Calculated properties

We ran LC-ωPBE on HfSn2O6 in P-31m (under uniaxial strain of +2.4% in the [0001] direction, other dimensions fixed) and found that its lowest optical phonon at the zone centre (negative if imaginary) is 113.4 cm⁻¹.

We ran DFT-HSE06 on KFeO3 in R3 and found that its lowest optical phonon at the zone centre (negative if imaginary) is 143.3 cm⁻¹.

When FrRb2Ag3As2 in R-3m (cell parameters taken from FrRb2Ag3Sb2) is calculated with DFT-r2SCAN, the lowest optical phonon at the zone centre (negative if imaginary) is 27.41 cm⁻¹.

We ran DFT-PBEsol on TaNbSi in Fmmm and found that its lowest optical phonon at the zone centre (negative if imaginary) is 110.1 cm⁻¹.

We ran DFT-PBEsol on NbTiGeSi3 in C2 and found that its lowest optical phonon at the zone centre (negative if imaginary) is 148.4 cm⁻¹, its electron-phonon coupling constant λ is 0.187 and its electrons' mean free path at 300 K is 19.05 nm.

When CuIn4AlS8 in P-42m (cell parameters taken from CuIn4AlSe8) is calculated with PET-OMat-S (machine-learned potential), the lowest optical phonon at the zone centre (negative if imaginary) is 47.76 cm⁻¹.

When MgZn2F6 in P-31m (at p = 12 GPa) is calculated with DFT-PBEsol, the lowest optical phonon at the zone centre (negative if imaginary) is 45.76 cm⁻¹, the mean electronic relative permittivity is 2.439 and the long-wavelength refractive index (mean over directions) is 1.562.

We ran DFT-r2SCAN on MgAc2O4 in I4/mmm and found that its lowest optical phonon at the zone centre (negative if imaginary) is 65.23 cm⁻¹.

We ran PET-MAD-S 1.6 (machine-learned potential) on Cd2Hg2ZnSe5 in R3m and found that its lowest optical phonon at the zone centre (negative if imaginary) is 20.29 cm⁻¹.

We ran DFT-HSE06 on In2Ga2As3Sb in Amm2 and found that its lowest optical phonon at the zone centre (negative if imaginary) is 39.32 cm⁻¹.

When SrYAu2Ga2 in P-3m1 is calculated with MACE-MPA-0 (machine-learned potential), the lowest optical phonon at the zone centre (negative if imaginary) is 57.41 cm⁻¹.

When BaAuAl2Ge in I4mm is calculated with DFT-HSE06, the lowest optical phonon at the zone centre (negative if imaginary) is 84.43 cm⁻¹.

We ran DFT-HSE06 on RhCuTe4 in P2/m (at p = 2 GPa) and found that its lowest optical phonon at the zone centre (negative if imaginary) is 66.10 cm⁻¹.

When ErMnIr4 in F-43m is calculated with PET-OMat-S (machine-learned potential) (remark: not the ground state), the lowest optical phonon at the zone centre (negative if imaginary) is -33.76 cm⁻¹.

When Zr2S in P63/mmc is calculated with DFT-HSE06, the lowest optical phonon at the zone centre (negative if imaginary) is 90.52 cm⁻¹.

We ran DFT-r2SCAN on half-Heusler NbIrGe in F-43m and found that its lowest optical phonon at the zone centre (negative if imaginary) is 200.0 cm⁻¹, its mean lattice thermal conductivity at 300 K is 31.83 W/(m K) and its mean lattice thermal conductivity at 300 K with a single isotope of each element is 33.52 W/(m K).

When W7Ge in Pm-3 is calculated with MACE-MPA-0 (machine-learned potential), the lowest optical phonon at the zone centre (negative if imaginary) is 75.81 cm⁻¹.

When Tl2Ga2Se3Te in R3m (ε_biax = +1.6% in the (0001) plane) is calculated with r2SCAN+D3(BJ), the lowest optical phonon at the zone centre (negative if imaginary) is 17.22 cm⁻¹.

When Ag2ZnSiS3Se in Cm is calculated with DFT-PBEsol, the lowest optical phonon at the zone centre (negative if imaginary) is 45.74 cm⁻¹.

When GaAl3N3P in Amm2 (at p = 3 GPa) is calculated with DFT-r2SCAN, the lowest optical phonon at the zone centre (negative if imaginary) is 116.2 cm⁻¹.

We ran DFT-r2SCAN on In3Al3Sb2As4 in P3m1 (at 4 GPa) and found that its lowest optical phonon at the zone centre (negative if imaginary) is 29.24 cm⁻¹.

When CaYPd2 in P4/mmm is calculated with PET-OMat-S (machine-learned potential), the lowest optical phonon at the zone centre (negative if imaginary) is 83.22 cm⁻¹.

We ran DFT-HSE06 on Hf2NiAl3 in R-3m and found that its lowest optical phonon at the zone centre (negative if imaginary) is 117.3 cm⁻¹.

When TiRhP in P-62m is calculated with MACE-MPA-0 (machine-learned potential), the lowest optical phonon at the zone centre (negative if imaginary) is 95.54 cm⁻¹.